Calculated properties

We ran r²SCAN on the (021) facet of InCaSrN [Cmcm] and found that its specific surface energy is 0.67 J m⁻².

We ran LDA on the (331) facet of Ni16Ti6Ge7 [Fm-3m] (NM calculation) and found that its specific surface energy is 2.29 J m⁻².